* interface between a-Al0.5Mg0.5O1.07N0.12 and 4H-SiC: r²SCAN (remark: a learned potential made the glass) dielectric film density 2.844 g/cc, high-frequency dielectric constant of the insulator 2.857
* interface between a-GaNdO3 and Si: r²SCAN (remark: a learned potential made the glass; this method failed its lab check) dielectric film density 6.000 g/cc, high-frequency dielectric constant of the insulator 3.758